Compound, Symmetry, Functional, Result
barium chlorovanadate apatite, -, r2SCAN, n(Cl 3p) per atom summed over filled states 5.8; occupied Cl 3p band center relative to the valence band maximum -1.50 eV
ScZrCu, C2/m, r2SCAN, n(Sc 3d) per atom summed over filled states 1.9; centre of gravity of the occupied Sc 3d states with respect to the Fermi energy -1.27 eV; n(Zr 4d) per atom summed over filled states 3.3; centre of gravity of the occupied Zr 4d states with respect to the Fermi energy -1.46 eV; n(Cu 3d) per atom summed over filled states 9.7; centre of gravity of the occupied Cu 3d states with respect to the Fermi energy -3.32 eV
ScNiPt2, P4/mmm, r2SCAN, n(Sc 3d) per atom summed over filled states 1.9; centre of gravity of the occupied Sc 3d states with respect to the Fermi energy -3.05 eV; n(Ni 3d) per atom summed over filled states 8.8; centre of gravity of the occupied Ni 3d states with respect to the Fermi energy -1.64 eV; n(Pt 5d) per atom summed over filled states 9.0; centre of gravity of the occupied Pt 5d states with respect to the Fermi energy -3.62 eV
TlMgMnTe3, P21/m, r2SCAN+rVV10, n(Tl 6s) per atom summed over filled states 1.9; occupied Tl 6s band center relative to the valence band maximum -5.08 eV; n(Tl 6p) per atom summed over filled states 1.1; n(Mn 3d) per atom summed over filled states 5.4; occupied Mn 3d band center relative to the valence band maximum -3.41 eV; n(Te 5s) per atom summed over filled states 1.8